Calculated properties

r2SCAN+D3(BJ)-ATM predicts that WZr4TiN6 (space group P4mm, tetragonal) has a density of states within about 0.4 eV of the Fermi level of 0.422 states/eV per atom. PBEsol+SOC predicts that La4Fe2Zn2BC (space group I4/mmm, tetragonal) has a density of states within about 0.2 eV of the Fermi level of 0.889 states/eV per atom, a largest spin moment on one atom of 0.519 μB and a largest orbital moment on one atom, in size of 0.055 μB.